Compound  Space group  Case  Method  Remark  Result
BaZr(BO3)2  R-3  O vacancy  DD-RSH-CAM  further charges may be stable  ε(2+/0) − Ev 4.77 eV; Ec − ε(2+/0) 3.40 eV; acceptor ionization energy (0/-) 6.72 eV; Ec − ε(0/-) 1.45 eV; ε(-/2-) − Ev 7.32 eV; Ec − ε(-/2-) 0.85 eV
GaN  -  H–N complex (H_i–N_i)  HSE06  -  pairing energy (isolated defects minus complex) for H_i^{+} + N_i^{+} -> (H_i–N_i)^{2+} -0.13 eV; pairing energy (isolated defects minus complex) for H_i^{+} + N_i^{0} -> (H_i–N_i)^{+} 1.79 eV; pairing energy (isolated defects minus complex) for H_i^{+} + N_i^{-} -> (H_i–N_i)^{0} 2.67 eV
L21 ScNi2Ga  -  (100) facet, terminated by 2 Ni, with ScGa beneath and, on the other side, ScGa-terminated, with 2 Ni beneath  r²SCAN  -  average surface formation energy 1.96 J/m^2; azimuthally averaged mean surface stress (tensile > 0) 2.8 N/m
monoclinic AgInTeSe  Cc  (11-1) facet, Ag-terminated, with Se beneath, from the bulk band edges  HSE06  -  VBM depth below vacuum 5.74 eV
CeIr2  Fd-3m  (100) surface, ending in half a plane of Ce over 2 Ir  r²SCAN  -  E_surf 1.80 J/m^2
rhombohedral ZrAl8C7  R-3m  neutral Al vacancy (VAl), 6c position, (x, y, z) = (0, 0, 0.18), aluminum-rich environment  r²SCAN  -  unrelaxed formation energy E_f 6.19 eV
tetragonal BaCuTeF  P4/nmm  (100) facet, BaCuTeF-terminated, with BaCuTeF beneath, from the bulk band edges  HSE06  -  VBM depth below vacuum 3.81 eV
orthorhombic MgCd2S3  Cmc2_1  (100) facet, CdS-terminated, with MgS beneath  r²SCAN  -  outward relaxation of surface S atoms relative to the slab center 0.12 Å; outward relaxation of surface Cd atoms relative to the slab center -0.45 Å